First-principles data

formula	space group	theory	remark	result
FeHo7I12	R-3	HSE06	4f levels left out	theoretical least direct gap 0.59 eV
Cu3LaO12Rh4	Im-3	HSE06	-	theoretical least direct gap 1.29 eV; theoretical band gap with spin-orbit coupling 1.21 eV; theoretical least direct gap with spin-orbit coupling 1.21 eV
Ca2GaGeP	P21/m	HSE06	-	theoretical least direct gap 1.03 eV; theoretical band gap with spin-orbit coupling 0.33 eV
O22Sn5W8	P63/m	r2SCAN+U	-	theoretical least direct gap 1.80 eV; theoretical band gap with spin-orbit coupling 1.70 eV; theoretical least direct gap with spin-orbit coupling 1.70 eV